InGa₂AsP₂ (Cc, monoclinic) | r²SCAN0 (remark: doubtful: it includes the strain energy of another functional's geometry) | ΔH_mix relative to Ga₃AsP₂ (Cc) and In₃AsP₂ (Cc): 17.64 meV atom⁻¹